Simulation summary

Crystal, Symmetry, Case, Functional, Result
Rh2Co12NiPt, I4/mmm, -, r2SCAN, DOS within ~0.4 eV of EF 0.846 states/eV per atom; spin polarization near EF -67.44 %; largest local magnetic moment (spin contribution) 2.016 μ_B
ordered Ta0.25Nb0.75S2, Immm, -, r2SCAN, DOS within ~0.4 eV of EF 0.526 states/eV per atom
Y3Ni2AuIn3, P31m, -, r2SCAN+SOC, DOS within ~0.4 eV of EF 0.597 states/eV per atom
Y4AlS3, Cmmm, "In substituting for Al, 1 in 4", r2SCAN, DOS within ~0.4 eV of EF 0.346 states/eV per atom
hexagonal HfB2, -, -, vdW-DF3-opt2, DOS within ~0.4 eV of EF 0.095 states/eV per atom
Mo3Co, Pm-3n, "Fe substituting for Co (Fe_Co), 1/8 substitution", PBEsol, DOS within ~0.4 eV of EF 1.097 states/eV per atom; spin polarization near EF -12.01 %; M_tot per cell 10.61 μ_B; largest local magnetic moment (spin contribution) 1.889 μ_B
ordered Ti4Al0.5Ga2.5, C2/m, -, vdW-DF2, DOS within ~0.4 eV of EF 0.595 states/eV per atom
Ni2AgIn, P-6m2, -, r2SCAN+SOC, DOS within ~0.4 eV of EF 0.907 states/eV per atom
corundum-type Ti2O3, -, "Au substituting for Ti (Au_Ti), 25% Au substitution", rSCAN, DOS within ~0.4 eV of EF 0.669 states/eV per atom
Ti6NbMoC4, R3m, "neutral Nb-on-Ti antisite (site 2 of 2), 24-atom cell", optPBE-vdW, DOS within ~0.4 eV of EF 0.752 states/eV per atom
Fe2AlB2, Cmmm, "Mn substituting for Fe, 1 in 10", PBEsol, DOS within ~0.4 eV of EF 0.504 states/eV per atom; spin polarization near EF -0.08 %; M_tot per cell 11.16 μ_B; largest local magnetic moment (spin contribution) 1.216 μ_B
MoCu3Se4, P-43m, "P substituting for Se (P_Se), 1/16 substitution", PBEsol, DOS within ~0.4 eV of EF 0.676 states/eV per atom
Ag2CuSnSe4, I-4, -, r2SCAN+rVV10, DOS within ~0.4 eV of EF 0.543 states/eV per atom
YCu4Ga2, I4/mmm, -, LDA, DOS within ~0.4 eV of EF 0.329 states/eV per atom
Fe2Pt9Ag, P4/mmm, -, PBEsol, DOS within ~0.4 eV of EF 0.929 states/eV per atom; spin polarization near EF -20.96 %; largest local magnetic moment (spin contribution) 3.265 μ_B
CsCl-type CoAl, -, "Sc substituting for Al (Sc_Al), 1/16 substitution", PBEsol, DOS within ~0.4 eV of EF 0.493 states/eV per atom
V2WFe, Fm-3m, -, rev-vdW-DF2, DOS within ~0.4 eV of EF 0.899 states/eV per atom
In6AsSb5, P4mm, "neutral As-on-Sb antisite (As_Sb) (site 2 of 5), 24-atom host supercell", LDA, DOS within ~0.4 eV of EF 0.429 states/eV per atom
Zr3Zn3N, Fd-3m, -, WC, DOS within ~0.4 eV of EF 0.658 states/eV per atom
Ti2MoNi, P4/mmm, -, LDA, DOS within ~0.4 eV of EF 0.937 states/eV per atom
HfNb2C3, P-3m1, "Mo substituting for Nb (Mo_Nb), 1/8 substitution", PBEsol, DOS within ~0.4 eV of EF 0.314 states/eV per atom
NiSn2, Pnma, -, r2SCAN, DOS within ~0.4 eV of EF 0.468 states/eV per atom
Ca4MgGa3, P4/mmm, -, PBEsol, DOS within ~0.4 eV of EF 0.485 states/eV per atom
Ru4Ir5, I4/mmm, "neutral Ir vacancy (next to 6 Ir and 6 Ru), 27-atom cell", HISS, DOS within ~0.4 eV of EF 0.666 states/eV per atom